We ran PET-MAD-S 1.6 (machine-learned potential) on Al4P3As in Amm2 and found that its bulk modulus is 76 GPa.